| Formula | Space group | Functional | Result | measured |
|---|---|---|---|---|
| AgTlS | P6̄m2 | r²SCAN | D_calc 7.796 g/cm³; mean nearest-neighbour distance 2.793 angstrom; cell length a 4.341 angstrom; length of lattice vector c 4.493 angstrom; average distance from the Tl site to its 12 nearest neighbors 3.366 angstrom | - |
| Ru₃ScC | Pm3̄m | r²SCAN | D_calc 8.963 g/cm³; mean nearest-neighbour distance 2.196 angstrom; cell length a 4.056 angstrom; average distance from the Sc site to its 12 nearest neighbors 2.868 angstrom | a = 4.031 Å (filled Cu3Au type, slightly carbon-deficient ScRu3C1-x, in equilibrium with Ru and C) |
| chalcopyrite SnBeP₂ | - | r²SCAN | D_calc 3.962 g/cm³; mean nearest-neighbour distance 2.277 angstrom; cell length a 5.408 angstrom; length of lattice vector c 10.87 angstrom; average distance from the Be site to its 4 nearest neighbors 2.198 angstrom | - |
| GaBiAg₂O₄ | P3̄m1 | r²SCAN | D_calc 7.862 g/cm³; mean nearest-neighbour distance 2.109 angstrom; cell length a 3.242 angstrom; length of lattice vector c 12.96 angstrom; average distance from the Bi site to its 6 nearest neighbors 2.335 angstrom | - |